Calculated properties

compound; space group; system; functional; remark; result
Pt₅Ni₄; -; (001) thin film, about 8 Å thick ({210} on the underlying cubic axes), with Au for the outermost Ni; hybrid DFT (HSE06); -; "electronic density of states near the Fermi level (within about 0.2 eV) 0.463 states/eV per atom; spin polarization P close to the Fermi level -27.15 %; largest atomic spin magnetic moment 1.384 Bohr magnetons"
CaIr₂SiGe; I4mm; (100) face, 4.1 Å film; DFT (PBEsol); -; electronic density of states near the Fermi level (within about 0.2 eV) 0.683 states/eV per atom
Ca₆Pd₅Ag; Cmmm; (010) face, 7.4 Å film; r2SCAN+SOC; doubtful; electronic density of states near the Fermi level (within about 0.2 eV) 0.311 states/eV per atom
YZrP2; R-3m; -; rev-vdW-DF2; -; "electronic density of states near the Fermi level (within about 0.2 eV) 0.399 states/eV per atom; average v_F 6.113 10⁵ m/s"